When SnCa₂O₄ (Cmce, no. 64) is calculated with HSE06 hybrid DFT, the calculated smallest direct band-gap energy Eg,dir is 4.82 eV, the mass density is 4.61 g/cm³ and the formation energy with respect to competing phases is 74 meV atom⁻¹. In experiments on SnCa2O4 (Pbam), the band gap is 5.05 eV.

When BeCdGe2P4 (I-4) is calculated with derived from AMSET without the carriers' screening of phonons (r²SCAN's bands fitted to HSE06's, with spin-orbit coupling), and from the phonons' Boltzmann equation (r²SCAN), the peak p-type ZT at 300 K with the calculated lattice thermal conductivity is 0.032.

When InSb₂Te (P3̄m1, no. 164) is calculated with DFT-LDA, the mass density is 6.36 g/cm³, the formation energy with respect to competing phases is 39 meV atom⁻¹ and the density of states at the Fermi level is 0.13 per eV per atom.

We ran DFT (PBEsol) on WGeAs (C2/m, no. 12) and found that its atomic volume is 17 Å^3/atom.

We ran r2SCAN meta-GGA on PbNiF6 (R-3) and found that its largest atom-resolved magnetic moment is 1.70 μ_B, its magnetization is 0.00 T and its E(lowest non-FM order) − E(FM) is -5 meV per magnetic atom.

When InNaK₂Sb₂ (Cmce, no. 64) is calculated with r2SCAN meta-GGA, the atomic volume is 34 Å^3/atom.

When the (010) facet of βII-VLi₃O₄ is calculated with r2SCAN meta-GGA, the specific surface energy is 0.5 J m-2.

We ran r2SCAN meta-GGA on NbMg₂N₃ (P2₁/c, no. 14) and found that its atomic volume is 11 Å^3/atom.

When V₃Ru₂AgO₁₂ (P1̄, no. 2) is calculated with Meep, on r²SCAN+U with the gap of HSE06, the wire-grid PER at 248 nm is 22.4 dB and the TM transmittance of the wire-grid polarizer at 248 nm is 48 %.

We ran phonons alone in r²SCAN, at 300 K on AlNbTiC (P3̄m1, no. 164) and found that its electron MFP at 300 K (r²SCAN, incl. SOC correction if any) is 12.1 nm and its resistivity due to electron-phonon scattering at 300 K is 20.04 μΩ·cm. In experiments on AlNbTiC (P63/mmc), the resistivity is 78 μΩ cm (300 K).

When the (101̄0) facet of VTiGeC (P6₃mc, no. 186) is calculated with r2SCAN meta-GGA, the vacuum work function is 4.0 eV.

When Li₃SbO₄ (P2/c, no. 13) is calculated with r2SCAN meta-GGA, the calculated energy gap is 4.1 eV.